PBEsol gives the (001) surface of silicon-II (film thickness 6.6 Å) a work function of 4.47 eV. In the lab, Si (Fd-3m) shows a work function of 4.8 eV (single crystal, (001) face, clean 2x1 reconstructed surface, doping below 1e18 cm-3, photoemission yield spectroscopy).

PBE gives the (0001) surface of Nb2WMo2 in R-3m (13.8 Å film) (remark: doubtful: it includes the strain energy of another functional's geometry) a surface energy of 3.37 J/m².

PBE predicts that neutral interstitial H in L12 Ru3Nb in Pm-3m, No. 221 (supercell size: 32 atoms) has a largest shift of a host atom of 0.035 Å.

PET-OMat-S (machine-learned potential) predicts that a neutral Nb-on-Ta antisite (3-fold site) in Ta2NbN3 in Pmc21 (24-atom cell, from the pure elements) has a formation energy of 0.13 eV.

PBE gives the (001) surface of monoclinic cobalt diantimonide in P2_1/c, No. 14 (film thickness 11.5 Å) a density of states within about 0.2 eV of the Fermi level of 0.450 states/eV per atom.

r2SCAN gives a Cd-on-Li substitution (site 2 of 2) in ordered LiTa0.5Nb0.5O3 in R3, No. 146 (1 out of 8) (remark: doubtful: it includes the strain energy of another functional's geometry) a substitution energy of 3.86 eV.

PET-OMAD-S (machine-learned potential) gives the (100) surface of FeB-type TiSi in Pnma (12.9 Å film) a surface energy of 2.49 J/m².

PET-OMat-S (machine-learned potential) predicts that VNbTi2Ta4B8 in C2/m, No. 12 has a volume of 11.7 Å³ per atom.